DFT results

| formula | system | method | remark | result |
|---|---|---|---|---|
| monolayer SnSe2 on monolayer GaSe (parallel, AbbA CaB stacking) | sites labeled bottom to top, uppercase for anions and lowercase for cations, strained to the same lattice parameter | optB86b-vdW | not checked against measurements | VBM relative to the vacuum level above -5.822 eV; conduction band minimum relative to the top vacuum level -5.398 eV |
| a 5-layer stack of BN in Ab Ca Ac Ba Ab stacking | sites lettered from the bottom, anions in capitals | HSE06 on r2SCAN+rVV10 geometries | not checked against measurements | E_VBM relative to the top-surface vacuum level, at k = Γ + 0.95(K − Γ) -6.625 eV; layer 1 contribution to the VBM (layers counted from the bottom) 0.00 %; layer 2 contribution to the VBM (layers counted from the bottom) 0.00 %; layer 3 contribution to the VBM (layers counted from the bottom) 1 %; layer 4 contribution to the VBM (layers counted from the bottom) 38 %; layer 5 contribution to the VBM (layers counted from the bottom) 61 % |
| 5-layer stack of WS2 in AbA BcB CaC AbA BaB stacking | site order: bottom to top, uppercase = anion | r2SCAN+rVV10 | not checked against measurements | valence band edge Ev at the zone centre relative to the vacuum above the top surface -5.366 eV; layer 1 contribution to the VBM (layers counted from the bottom) 2 %; layer 2 contribution to the VBM (layers counted from the bottom) 13 %; layer 3 contribution to the VBM (layers counted from the bottom) 35 %; layer 4 contribution to the VBM (layers counted from the bottom) 40 %; layer 5 contribution to the VBM (layers counted from the bottom) 11 % |
| a 6-layer stack of InSe in AbbA BccB CaaC AbbA BccB CaaC stacking | sites lettered from the bottom, anions in capitals | rev-vdW-DF2 | not checked against measurements | VBM relative to the vacuum level above -5.568 eV; conduction band minimum relative to the top vacuum level -5.100 eV |
| SnS-type SnSe monolayer | biaxially strained by -2%, initialized in a polar state and then relaxed | HSE06 on r2SCAN+rVV10 geometries | not checked against measurements | valence band maximum relative to the vacuum above (at 0.78 of the way from Γ to X) -4.560 eV; conduction band edge Ec at 0.80 of the Γ–Y distance from the zone center, relative to the vacuum level on the upper side -3.122 eV |
| AbA-BcB-CaC-BcB stacked 4L WSe2 | site order: bottom to top, uppercase = anion | HSE06 on r2SCAN+rVV10 geometries | not checked against measurements | valence band edge Ev at the zone centre relative to the vacuum above the top surface -5.245 eV; layer 1 contribution to the VBM (layers counted from the bottom) 6 %; layer 2 contribution to the VBM (layers counted from the bottom) 35 %; layer 3 contribution to the VBM (layers counted from the bottom) 47 %; layer 4 contribution to the VBM (layers counted from the bottom) 12 %; conduction band edge Ec at 0.53 of the Γ–K distance from the zone center, relative to the vacuum level on the upper side -3.558 eV |
| a 5-layer stack of MoS2 in AbA BcB CbC AcA CaC stacking | sites lettered from the bottom, anions in capitals | optB86b-vdW | not checked against measurements | VBM relative to the vacuum level above -5.470 eV; conduction band minimum relative to the top vacuum level -4.501 eV |
| single-layer CuInP2S6 with the CuInP2S6 structure | +2% isotropic in-plane strain, structural relaxation from a polar state, polarization directed upward | DFT-LDA | not checked against measurements | VBM relative to the vacuum level above -6.104 eV; conduction band minimum relative to the top vacuum level -4.495 eV |
| a stack of α-In2Se3-type In2S3 (fourfold side up), α-In2Se3-type In2S3 (fourfold side down) and α-In2Se3-type In2S3 (fourfold side down) (bottom to top) in AcBbA BcCaB CaAbC stacking | sites lettered from the bottom, anions in capitals | rev-vdW-DF2 | not checked against measurements; rough, as the gap is nearly or fully closed | VBM relative to the vacuum level above -7.190 eV; conduction band minimum relative to the top vacuum level -7.237 eV |
| an antiparallel bilayer of CdI2-type PbCl2 on InSe in AbbA CbA stacking | sites lettered from the bottom, anions in capitals, strained to a common lattice | r2SCAN+rVV10 | not checked against measurements | E_VBM relative to the top-surface vacuum level, at k = Γ + 0.19(K − Γ) -6.051 eV; layer 1 contribution to the VBM (layers counted from the bottom) 96 %; layer 2 contribution to the VBM (layers counted from the bottom) 4 %; EC(Γ) − E_vac,top -4.343 eV; contribution of layer 1 from the bottom to the conduction band minimum 90 %; contribution of layer 2 from the bottom to the conduction band minimum 10 % |
| 3-layer stack of WSi2N4 in AbBcBbA BcCaCcB CaAbAaC stacking | site order: bottom to top, uppercase = anion | rev-vdW-DF2 | not checked against measurements | VBM relative to the vacuum level above -5.065 eV; conduction band minimum relative to the top vacuum level -3.276 eV |
| vertical heterostructure of one ZrSe2 monolayer on one polar α-In2Se3-type In2S3 monolayer | 1×1 on 1×1 supercell, polar layer strained to match, polarization pointing away from ZrSe2, which sits on the sixfold-coordinated side | HSE06 on r2SCAN+rVV10 geometries | not checked against measurements | valence band edge Ev at the zone centre relative to the vacuum above the top surface -6.200 eV; layer 1 contribution to the VBM (layers counted from the bottom) 0.00 %; layer 2 contribution to the VBM (layers counted from the bottom) 100 %; EC(Γ) − E_vac,top -5.434 eV; contribution of layer 1 from the bottom to the conduction band minimum 98 %; contribution of layer 2 from the bottom to the conduction band minimum 2 % |